First-principles data

compound & space group & case & method & remark & result \\
\hline
wurtzite GaN & P63mc & Li on Ga's site next to Mg on Ga's site, charge -1, spin 1, about Cs symmetry, nucleus: Ga with 4 N at 1.95 Å, 5.99 Å from the atom with the most spin & r2SCAN on HSE06 geometries & - & ⁶⁹Ga quadrupole coupling constant 0.38 MHz; spin density integrated over the atom's Voronoi cell -0.002 electrons \\
the reaction cyclo[CH2CH2CH2CH2CH2]* → cyclo[CH2CH2CH2CH2CH]* + H* on Rh(100) & - & - & harmonic transition-state theory on optB88-vdW//rev-vdW-DF2 & the same calculation in rev-vdW-DF2 missed its lab check on barriers & log10(k$_f$/s⁻¹) at 200 °C 7.9; log10(k$_f$/s⁻¹) at 300 °C 8.8; log10(k$_f$/s⁻¹) at 400 °C 9.4; log10 of the reverse reaction rate per site in s⁻¹ at unit coverages and 300 °C 7.5; base-10 logarithm of the reactive sticking coefficient at 300 °C -0.8 \\
cubic InP & No. 216 & P$_{\mathrm{In}}$-Be$_{\mathrm{In}}$ pair, charge -1, Cs symmetry, local vibrational mode: the highest of 13 found about its light atoms & PBEsol at r2SCAN's lattice & further local modes may be missing; the cell may be too small & harmonic mode frequency ω (64-site supercell, Brillouin zone sampled at one point) 475 cm-1 \\
bare a-Al$_2$O$_3$ surface & - & one impact of a neutral 25 eV Ar atom, incident along the normal, aimed at a point 0.1 Å from the highest atom, which is O, on a line that passes 0.10 Å from O at the top and 1.49 Å from Al 0.5 Å below the top, slab at 0 K, depths below the host's highest atom, negative above it & r2SCAN molecular dynamics & the total energy wasn't well conserved; one trajectory, not a mean; a learned potential made the glass & ΔE$_{pot}$ at 338.8 fs 7.95 eV \\
amorphous InGaZnO$_4$ surface model (OH coverage = 6.9 nm⁻²) & - & band of the Ga-O stretch of OH bonded to Ga (one mode per cell) at the reacting site after the step O-SiH3* + H2O → O-SiH2(OH)* + H2 (earlier: SiH3(NiPr2) binds at O-H and loses NiPr2 as HNiPr2), 1.2 nm² cell & r2SCAN+rVV10 & such values missed their lab check in r2SCAN+rVV10; one small patch, and a learned potential made the glass; the product may have lower forms & harmonic frequency ω 609 cm-1; ν̃_harm with H replaced by ²H 576 cm-1 \\
Cu substituting for Co at the Σ3 (112)[1-10] symmetric tilt grain boundary in fluorite CoSi2 & - & substituting for Co 1.1 Å from the boundary plane, one solute atom per 1.04 nm² & DFT-r2SCAN & not checked against measurements & energy change on moving the solute from a substitutional site in bulk CoSi$_2$ to the segregation site -0.20 eV \\
abstraction reaction SiH$_2$I$_2$ + NH$_2$ → SiHI$_2$ + NH$_3$ in the gas phase & - & - & PW6B95-D3(BJ)//ωB97X-D3(BJ) & the same calculation in ωB97M-V missed its lab check on activation energies & activation enthalpy at 298 K relative to the separated reactants on the doublet surface -0.5 kJ mol⁻¹ \\
splitting of the silicon model compound SiH(SiH$_3$)$_2$-SiH$_3$ at the Si-Si bond by the F⁻ anion in water & - & 4 further explicit waters, etchant at 1 mol/L, associative path & ωB97M-V/C-PCM//B3LYP-D4 & this method missed its lab check & overall free-energy barrier ΔG‡ (25 °C, largest climb from the reactants or any earlier minimum) 103.7 kJ mol⁻¹; log10 of the Eyring rate constant per bond (s⁻¹) at 25 °C and 1 M etchant -5.4 \\
silanol-terminated SiO$_2$(101) in the α-cristobalite structure, α$_{OH}$ = 4.9 OH/nm² (single silanols only) & - & reaction O-SbCl2* + Sb(SiMe3)3 → O-SbCl(Sb(SiMe3)2)* + SiMe3Cl (ligand swap with a co-reactant; following O-H* + SbCl3 → O-SbCl2* + HCl; the grafted Sb is bonded to one O of the surface), 1.63 nm² cell & transition-state theory on ωB97M-V//r2SCAN+rVV10 & not checked against measurements & log k (base 10, s⁻¹) referenced to the adsorbed state, T = 100 °C 0.8; log k (base 10, s⁻¹) referenced to the adsorbed state, T = 200 °C 3.3; log k (base 10, s⁻¹) referenced to the adsorbed state, T = 300 °C 4.9; log k (base 10, s⁻¹) referenced to the adsorbed state, T = 400 °C 6.0 \\
Al4Sb3As & P-43m & I on As's site, an ordered alloy & DFT-HSE06 & spin-orbit coupling matters here, and is left out; a charge may not be stable & trap level E$_t$ − E$_v$ (+/2+) 1.16 eV; trap depth E$_c$ − E$_t$ (+/2+) 0.26 eV; trap level E$_t$ − E$_v$ (0/+) 1.25 eV; trap depth E$_c$ − E$_t$ (0/+) 0.18 eV \\
a-LaAlO$_3$ & - & reaction Al-O + NH3 → Al-NH2 + H-O of one molecule with one Al-O bond, at one 1.79 Å bond picked as typical, with the attacked Al bonded to 4 O, and the leaving O to 2 Al and 1 La at angles of 93° and 126° to the bond & PBE0-D3(BJ) on r2SCAN+rVV10 geometries & a learned potential made the glass; the attacked bond doesn't fully break & calculated Γ-point band gap of the cell at the transition state 5.94 eV; calculated Γ-point electronic gap of the cell in the reaction's final state 5.89 eV \\
gaseous CuCl & - & name: copper monochloride & binary-encounter-Bethe (BEB) theory on G0W0 levels//ωB97X-D3(BJ) & not checked against measurements & total ionisation cross section σ$_{ion}$ for 100 eV electrons 6.89 Å²; total ionisation cross section σ$_{ion}$ for 200 eV electrons 6.29 Å²; total ionisation cross section σ$_{ion}$ for 500 eV electrons 4.31 Å²; total ionisation cross section σ$_{ion}$ for 1000 eV electrons 2.81 Å² \\
monoclinic HfO2 & P21/c & C on O's site next to S on O's site, charge -1, spin 1/2, on the O site with 4 Hf at a mean 2.20 Å and the O site with 3 Hf at a mean 2.08 Å, about C1 symmetry, nucleus: Hf with 6 O at 2.10 to 2.23 Å, 1 C at 2.20 Å and 1 S at 3.02 Å, 2.2 Å from the atom with the most spin & DFT-HSE06 & this charge is never the stable one; the isotropic part lacks core polarization & A$_{iso}$(¹⁷⁷Hf) -7.66 MHz; axial part (A∥ − A$_{iso}$)/2 of the ¹⁷⁷Hf hyperfine tensor 0.93 MHz \\
amorphous 3:1:1 indium-gallium-zinc oxide & - & O atom (bonded to 4 In at 2.12 to 2.31 Å), defect-free, quenched sample 7 & LAK on r2SCAN geometries & such values missed their lab check; a learned potential made the glass & NQCC C_Q for ¹⁷O 3.02 MHz \\
HfZrO4 & P-1 & Pt on Hf's site, an ordered alloy & DFT-HSE06 & - & lowest stable defect charge state -4 e \\
a regular Si-N bond near the interface of nitrided SiO2 on the polar faces of 4H-SiC & - & 1.2 Å into the 4H-SiC from interface 2, the C face, (000-1), of 4H-SiC against nitrided SiO2, total charge 0, reaction: among the atoms of Si-N + H2O, a step that breaks O-H and forms N-H and Si-O & DFT-r2SCAN & one path at one site in one model; not checked against measurements & reaction energy, ΔE 0.14 eV \\
TaSi$_2$ & No. 180 & Cr$_{\mathrm{Si}}$ center & PBEsol on r2SCAN geometries & not checked against measurements & solution energy of Cr relative to bulk Cr and bulk Si 2.01 eV \\
CoCl2 adsorbed on Al/Co-terminated CoAl(110) precovered with 6.6 Cl per nm² & - & 0.91 nm² cell & optB88-vdW//rev-vdW-DF2 & the same calculation in rev-vdW-DF2 missed its lab check on clean surfaces; it may split as it lands & adsorption energy penalty vs. the clean surface (positive = weaker binding) 0.94 eV \\
β-Si$_3$N$_4$ & - & Hf$_{\mathrm{Si}}$-C$_{\mathrm{Si}}$ pair, in its lowest form at each charge & DFT-r2SCAN & the supercell may bias an open shell's anisotropy; not checked against measurements & algebraically smallest eigenvalue of P$_{ij}$, the elastic dipole tensor, in the +1 charge state with E$_F$ at the valence-band edge (positive if the crystal expands) 1.3 eV; P$_2$ (principal elastic dipole components ordered P$_1$ ≤ P$_2$ ≤ P$_3$, positive = expansive), q = +1, E$_F$ = E$_{VBM}$ 3.5 eV; most positive principal value of the elastic dipole tensor for charge state +1, Fermi level pinned at the VBM (positive for an expansive defect) 26.5 eV \\
Al$_3$Sc & No. 221 & V$_{\mathrm{Al}}$-N$_{\mathrm{i}}$ pair & DFT-PBEsol & not checked against measurements & ΔE$_f$ relative to the most stable N site (Al-rich limit set by E$_f$ = 0 for a native defect) 1.26 eV; ΔE$_f$ relative to the most stable N site (Sc-rich limit set by E$_f$ = 0 for a native defect) 0.26 eV; formation energy relative to the most stable N site, at the midpoint of the chemical potential range 0.69 eV \\
hexagonal BN & - & H$_{\mathrm{i}}$-Mg$_{\mathrm{B}}$ pair, at the measured lattice, charge +1, spin 1/2, about C1 symmetry, nucleus: N with 2 B at 1.41 to 1.42 Å and 1 Mg at 1.96 Å, 2.69 Å from the atom with the most spin & PBEsol on HSE06 geometries & - & ¹⁴N Fermi contact hyperfine constant 25.5 MHz; nitrogen-14 anisotropic hyperfine parameter (A∥ − a)/2 13.3 MHz; C$_Q$(¹⁴N) -1.23 MHz; spin density integrated over the atom's Voronoi cell 0.258 electrons \\
C & No. 227 & Ni$_{\mathrm{C}}$ center, charge +1, spin 1/2, about C2v symmetry, nucleus: C with 4 C at 1.53 to 1.55 Å, 3.84 Å from the atom with the most spin, mean of 4 alike & PBEsol on HSE06 geometries & - & ¹³C isotropic hyperfine parameter a$_{iso}$ 10.1 MHz; axial component b of the carbon-13 hyperfine tensor (A∥ = a + 2b) 2.03 MHz; spin density integrated over the atom's Voronoi cell 0.014 electrons \\
O vacancy close to the Ge(001)/SiO$_2$ interface & - & 0.5 Å into the amorphous SiO2 from interface 1, total charge 0, reaction: Si-Ge + H2 → Si-H + H-Ge & DFT-HSE06 & one path at one site in one model; an end point may not be fully relaxed; may include a change elsewhere in the stack; more than one step, with one saddle converged; the path dips below its start; the reactants have a lower arrangement; not checked against measurements & forward energy barrier 1.00 eV \\
ZrC & Fm-3m & F migration by the interstitial mechanism, at rest F takes a site of C and pushes that atom out, at the highest saddle for diffusion in three dimensions, F next to 1 C & DFT-r2SCAN & rough, from a coarse k-mesh & trace of the relaxation volume tensor 12.6 Å^3 \\
the gas-phase ligand exchange SiCl2(CH2CH3)2 + Zn(C2H5)2 → SiCl(CH2CH3)3 + Zn(C2H5)Cl & - & - & r2SCAN-D4//ωB97X-D3(BJ) & not checked against measurements & ΔH$_r$(T = 298 K) -66.0 kJ mol⁻¹ \\
rutile GeO2 & P42/mnm & Rh on Ge's site, charge 0, spin 1/2, about D2h symmetry, nucleus: O with 2 Ge at 1.88 Å and 1 Rh at 1.93 Å, 1.93 Å from the atom with the most spin, mean of 2 alike & PBEsol on HSE06 geometries & - & ¹⁷O isotropic hyperfine coupling constant -3.30 MHz; axial component of the ¹⁷O hyperfine tensor, (A∥ − A$_{iso}$)/2 -15.5 MHz; e²qQ/h for ¹⁷O 6.58 MHz; spin density integrated over the atom's Voronoi cell 0.097 electrons \\
wurtzite AlN with Sr on 12.5% of the cation sites and Hf on 12.5% of the cation sites & - & stress-free, one quasi-random Al36Sr6Hf6N48 cell, single domain & r2SCAN+rVV10 & - & frozen-ion piezoelectric stress coefficient e33 -0.51 C m⁻²; internal-strain contribution to the piezoelectric constant e33 1.86 C m⁻²; C33 at fixed internal atomic coordinates 394 GPa \\
cubic AlSb & - & Li$_{\mathrm{Al}}$ center, in the growth that favours it most, with chemical potentials relative to the elements of -1.01 eV for Li and -0.48 eV for Al & r2SCAN+rVV10 with HSE06 band edges & not checked against measurements & formation energy at the VBM for charge state -1 2.22 eV; formation energy at the VBM for charge state -2 2.85 eV; defect formation energy at mid-gap 1.09 eV \\
bare p(2×2)-reconstructed Si(100) with tilted dimers & - & reaction SiH2I2 → SiH2I* + I* (dissociative adsorption), 1.18 nm² cell & RPBE//r2SCAN+rVV10 & not checked against measurements & pre-reaction adsorption energy (negative = energetically favorable) 0.02 eV; energy change on forming the product from the separated reactants -1.89 eV \\
NO adsorbed on Mo(110) precovered with 1.1 PhMe per nm² & - & 1.75 nm² cell & RPBE//rev-vdW-DF2 & the same calculation in rev-vdW-DF2 missed its lab check on clean surfaces & surface binding energy of the adsorbate, E$_b$ (negative if bound) -2.97 eV \\
rutile SnO$_2$ & No. 136 & Pd$_{\mathrm{Sn}}$ center, charge +1, spin 1/2, about C2v symmetry, nucleus: Sn with 6 O at 2.06 to 2.07 Å, 3.71 Å from the atom with the most spin, mean of 2 alike & PBEsol on HSE06 geometries & - & spin density integrated over the atom's Voronoi cell 0.000 electrons \\
clean GaP(110) slab & - & etch step COF2(g) → COF (on 1 P) + F (on 1 Ga) (COF2 breaking its C-F bond), 1.25 nm² cell & HSE06-D3(BJ)//r2SCAN+rVV10 & not checked against measurements; the adsorbed state is a chemically bound adduct; the path starts from an adduct & adsorption energy of the reactant in the initial state, negative when bound -0.60 eV \\